Simulation summary

With r2SCAN+rVV10, we obtain for a neutral interstitial carbon atom in Fe₂Ge₃ (space group P4̄c2) (40-site supercell) (remark: doubtful) a net spin magnetization integrated over the cell of 2 μB and a largest single-site spin moment (m_max) of 1.418 μB.
Calculations on Nb substituting for Hf (site 1 of 2) in Hf4ZrS10 (space group P-3m1) (1 in 12) with r2SCAN+D3(BJ)-ATM yield a net spin magnetization integrated over the cell of 1 μB and a largest single-site spin moment (m_max) of 0.602 μB.
Calculations on tungsten at the zinc position in orthorhombic zinc germanium nitride (1 in every 8 substituted) with mTASK (remark: doubtful) yield a net spin magnetization integrated over the cell of 2 μB.
With r2SCAN meta-GGA, we obtain for a neutral N vacancy (next to 1 Ga and 3 In) in InGaAlN3 (space group P63mc) (48-atom cell) (remark: doubtful) a net spin magnetization integrated over the cell of 0.375 μB and a largest single-site spin moment (m_max) of 0.020 μB.
Calculations on indium at the molybdenum position (site 4 of 4) in Mo₄S₇Te (space group P3m1) (1 in every 12 substituted) with r2SCAN+D3(BJ) (remark: doubtful) yield a net spin magnetization integrated over the cell of 0.191 μB and a largest single-site spin moment (m_max) of 0.040 μB.
Calculations on Bi substituting for Pb in FrPbF3 (space group R3c) (1 in 6) with DFT (PBEsol) yield a net spin magnetization integrated over the cell of 1 μB and a largest single-site spin moment (m_max) of 0.348 μB.
Calculations on Hg substituting for Cu in AgCu2Cl4 (space group P-42m) (1 in 8) with HSE06 hybrid DFT (remark: doubtful) yield a net spin magnetization integrated over the cell of 3 μB.
Calculations on a neutral interstitial hydrogen atom in Zr₆CI₁₂ (space group R3̄) (38-site supercell) with r2SCAN+rVV10 yield a net spin magnetization integrated over the cell of 1 μB and a largest single-site spin moment (m_max) of 0.094 μB.
Calculations on a neutral Fe vacancy in Ba2FeNbO6 (space group Fm-3m) (40-atom cell) with DFT-LDA (remark: not the ground state; doubtful: the moment doesn't fit the electron count, so bands are partly filled on this k-mesh) yield a net spin magnetization integrated over the cell of 11.34 μB and a largest single-site spin moment (m_max) of 2.964 μB.
Calculations on a neutral astatine-site vacancy (site 1 of 4) in CdAt₃ (space group C2) (32-site supercell) with HLE17 yield a net spin magnetization integrated over the cell of 1.011 μB and a largest single-site spin moment (m_max) of 0.115 μB.
With r2SCAN+D3(BJ), we obtain for Cl substituting for O in Ba2MgB2O6 (space group R-3m) (1 in 24) a net spin magnetization integrated over the cell of 1 μB and a largest single-site spin moment (m_max) of 0.151 μB.
Calculations on gallium at the germanium position (6-fold site) in titanite-type CaGe₂O₅ (space group C2/c) (1 in every 8 substituted) with PBEsol+D3 yield a net spin magnetization integrated over the cell of 1 μB and a largest single-site spin moment (m_max) of 0.262 μB.
With DFT (PBEsol), we obtain for titanium at the arsenic position in Fr₂NaAsBr₆ (space group Fm3̄m) (1 in every 4 substituted) a net spin magnetization integrated over the cell of 1 μB and a largest single-site spin moment (m_max) of 0.891 μB.
Calculations on magnesium at the manganese position in CaMnF₅ (space group C2/c) (1 in every 4 substituted) with vdW-DF2 (remark: not the ground state) yield a net spin magnetization integrated over the cell of 11 μB and a largest single-site spin moment (m_max) of 3.343 μB.
With r2SCAN+SOC, we obtain for nitrogen at the oxygen position (site 1 of 2) in CsK₂YbP₂O₈ (space group P3̄m1) (1 in every 16 substituted) (remark: 4f levels left out; 4f moments left out) a net spin magnetization integrated over the cell of 1.001 μB, a largest single-site spin moment (m_max) of 0.566 μB and a maximum absolute site-resolved orbital moment m_orb of 0.037 μB.
With DFT (PBEsol), we obtain for Zn substituting for Al (site 4 of 4) in InAl2P3 (space group P3m1) (1 in 16) (remark: doubtful: the moment doesn't fit the electron count, so bands are partly filled on this k-mesh) a net spin magnetization integrated over the cell of 0.543 μB and a largest single-site spin moment (m_max) of 0.054 μB.
With DFT (PBEsol), we obtain for Ca substituting for Ta in M'-YTaO4 (space group P2/c) (1 in 4) a net spin magnetization integrated over the cell of 3 μB and a largest single-site spin moment (m_max) of 0.637 μB.
Calculations on Li substituting for Fe in rhombohedral BiFeO3 (space group R3c) (1 in 8) with DFT-LDA (remark: doubtful: the moment doesn't fit the electron count, so bands are partly filled on this k-mesh) yield a net spin magnetization integrated over the cell of 2.871 μB and a largest single-site spin moment (m_max) of 3.467 μB.
Calculations on a neutral native potassium interstitial in K₂SrSnBr₆ (space group R3) (30-site supercell) with PBEsol+D3(BJ) yield a net spin magnetization integrated over the cell of 1 μB and a largest single-site spin moment (m_max) of 0.614 μB.
Calculations on sodium at the barium position (site 3 of 3) in Ba₅Nb₄O₁₅ (space group P3̄m1) (1 in every 5 substituted) with HLE17 yield a net spin magnetization integrated over the cell of 1.008 μB and a largest single-site spin moment (m_max) of 0.174 μB.
With SCAN+rVV10, we obtain for a neutral Zr vacancy in ZrSnPtS6 (space group Cm) (36-atom cell) a net spin magnetization integrated over the cell of 0.003 μB and a largest single-site spin moment (m_max) of 0.000 μB.
With r2SCAN+rVV10, we obtain for antimony at the zinc position (site 4 of 5) in MgHg₂Zn₅S₈ (space group P3m1) (1 in every 15 substituted) a net spin magnetization integrated over the cell of 1 μB and a largest single-site spin moment (m_max) of 0.315 μB.
With r2SCAN+rVV10, we obtain for Al substituting for Co in ZrCo4Au (space group F-43m) (1 in 16) (remark: doubtful) a net spin magnetization integrated over the cell of 22.59 μB.
Calculations on Cu substituting for Zn in Ag2ZnSiO4 (space group Pc) (1 in 4) with r2SCAN+D3(BJ)-ATM yield a net spin magnetization integrated over the cell of 1 μB and a largest single-site spin moment (m_max) of 0.646 μB.
With vdW-DF2, we obtain for iridium at the tin position (site 1 of 2) in tin disulfide (space group R3̄m) (1 in every 12 substituted) a net spin magnetization integrated over the cell of 1 μB and a largest single-site spin moment (m_max) of 0.286 μB.
With r2SCAN meta-GGA, we obtain for chlorine at the selenium position (site 5 of 5) in ZrSSe (space group P3m1) (1 in every 15 substituted) (remark: doubtful: the moment doesn't fit the electron count, so bands are partly filled on this k-mesh) a net spin magnetization integrated over the cell of 0.609 μB and a largest single-site spin moment (m_max) of 0.104 μB.
With DFT (PBEsol), we obtain for Er substituting for Mg in ilmenite-type MgGeO3 (space group R-3) (1 in 8) (remark: doubtful) a net spin magnetization integrated over the cell of 2.518 μB and a largest single-site spin moment (m_max) of 2.434 μB.
Calculations on palladium at the copper position in Be₂CuGaTe₄ (space group I4̄2m) (1 in every 4 substituted) with DD-r2SCANH (remark: doubtful) yield a net spin magnetization integrated over the cell of 1 μB and a largest single-site spin moment (m_max) of 0.369 μB.
With vdW-DF2, we obtain for antimony at the nickel position in nickel(II) chloride (space group P6₃mc) (1 in every 18 substituted) a net spin magnetization integrated over the cell of 33 μB and a largest single-site spin moment (m_max) of 1.447 μB.
Calculations on manganese at the copper position in Sr₂Cu₂CoO₂Se₂ (space group I4/mmm) (1 in every 8 substituted) with HSE06 hybrid DFT yield a net spin magnetization integrated over the cell of 16 μB and a largest single-site spin moment (m_max) of 4.197 μB.
With r2SCANh, we obtain for antimony at the sulfur position (next to 6 Sr) in Sr₄PbS₅ (space group I4/mmm) (1 in every 25 substituted) a net spin magnetization integrated over the cell of 1 μB and a largest single-site spin moment (m_max) of 0.527 μB.
With HSE06 hybrid DFT, we obtain for a neutral copper-site vacancy in MnCu₃Te₄ (space group P4̄3m) (32-site supercell) a net spin magnetization integrated over the cell of 10.11 μB and a largest single-site spin moment (m_max) of 4.044 μB.